DFT results

* orthorhombic WCoPtNi (Pmmm, orthorhombic), +0.8% (001) biaxial strain: DFT (PBEsol) density of states within about 0.2 eV of the Fermi energy 1.343 states/eV per atom, average Fermi velocity 2.210 10⁵ m/s, strain energy 2.059 meV per atom, direction-averaged in-plane stress σip (positive for tension) 3.210 GPa
* γ-TiCu: DFT (PBEsol) density of states within about 0.2 eV of the Fermi energy 0.602 states/eV per atom, average Fermi velocity 3.935 10⁵ m/s
* L12 PtNi3 (Pm-3m, cubic): DFT (PBE) density of states within about 0.2 eV of the Fermi energy 1.635 states/eV per atom, average Fermi velocity 2.508 10⁵ m/s, spin polarization near EF -67.39 %, maximum site-projected spin moment 0.719 μB
* tetragonal NiAuSi4 (P4/mmm, tetragonal), under 6 GPa: DFT (PBE) (remark: doubtful) density of states within about 0.2 eV of the Fermi energy 0.363 states/eV per atom
* HfZrBi2Br2, 2D form, strained +1.5% along both in-plane axes: rVV10 density of states within about 0.2 eV of the Fermi energy 0.523 states/eV per atom
* B2 cobalt aluminide: DFT (PBE) density of states within about 0.2 eV of the Fermi energy 0.446 states/eV per atom, average Fermi velocity 3.049 10⁵ m/s
* orthorhombic Ga2Sb3N4As (Imm2, orthorhombic): TPSS (remark: doubtful) density of states within about 0.2 eV of the Fermi energy 0.242 states/eV per atom
* tetragonal HfNi2Si2 (I4/mmm, tetragonal), +2% [001] uniaxial strain: RPBE density of states within about 0.2 eV of the Fermi energy 0.586 states/eV per atom, strain energy 3.134 meV per atom, tension-positive uniaxial stress 3.102 GPa
* tetragonal platinum dialuminide (PtAl2) (P4/mmm, tetragonal): DFT (r2SCAN) density of states within about 0.2 eV of the Fermi energy 0.395 states/eV per atom, average Fermi velocity 8.516 10⁵ m/s
* SbTe4 (P4/mcc), -2.25% biaxial strain in the (001) plane: revPBE (remark: doubtful) density of states within about 0.2 eV of the Fermi energy 0.292 states/eV per atom
* cubic strontium chromium rhenium oxide (Sr2CrReO6) (Fm-3m, cubic), -3% (111) biaxial strain: DFT (PBE) (remark: doubtful) density of states within about 0.2 eV of the Fermi energy 0.239 states/eV per atom, spin polarization near EF -99.73 %, maximum site-projected spin moment 2.267 μB, strain energy 22.23 meV per atom, direction-averaged in-plane stress σip (positive for tension) -9.804 GPa
* rhombohedral SnGe7 (R3m, rhombohedral), +3% biaxial strain in (0001), no Poisson relaxation: GFN1-xTB (tight binding) density of states within about 0.2 eV of the Fermi energy 0.049 states/eV per atom, strain energy 19.30 meV per atom, direction-averaged in-plane stress σip (positive for tension) 3.755 GPa
* InAlPSb (P3m1), on the lattice of InGaPSb: WC density of states within about 0.2 eV of the Fermi energy 0.088 states/eV per atom
* HfTi3N4 (R-3m), +2% uniaxial strain along [0001], other dimensions held: SCAN density of states within about 0.2 eV of the Fermi energy 0.379 states/eV per atom
* Pb2Ge2Se3Te3 (Cm), +1.5% uniaxial strain along [010]: DFT (PBE) density of states within about 0.2 eV of the Fermi energy 0.480 states/eV per atom
* TiSSe, 2D form: WC density of states within about 0.2 eV of the Fermi energy 0.268 states/eV per atom